Simulation summary

| compound | functional | remark | thermodynamic energy threshold E_thr at 0 K [eV] |
|---|---|---|---|
| ion-pair production in the gas phase (e + AsF2 → AsF⁺ + F⁻ + e) | B2GP-PLYP-D3(BJ)//ωB97X-D3(BJ) | not checked against measurements | 10.46 |